{"compound": "Cs2NaBiBr6", "space_group": "Fm-3m, No. 225", "method": "a fit to the RPA's screening (on r2SCAN's bands)", "inverse range of the screening [Å⁻¹]": 1.14}
{"compound": "LiAg2IBr2", "space_group": "I-4m2, No. 119", "method": "a fit to the RPA's screening (on r2SCAN's bands)", "inverse range of the screening [Å⁻¹]": 1.18}